Computed values

Task: estimate the r2SCAN meta-GGA result for Li$_{2}$O$_{6}$SbTa [P$\bar{1}$, #2].
Answer: low-frequency dielectric constant 13

Task: estimate the r²SCAN+rVV10 result for LiPa$_{3}$S$_{8}$ [Amm2, #38].
Answer: low-frequency dielectric constant 32

Task: estimate the r²SCAN+rVV10 result for ClLiO$_{2}$ [P4$_{2}$/ncm, #138].
Answer: low-frequency dielectric constant 4

Experiment gives GaO4P (P3121) a static permittivity of 6.1 (α, single crystal, along a, 298 K).
Q: What does r2SCAN meta-GGA give for α-GaO$_{4}$P?
A: The low-frequency dielectric constant is 6.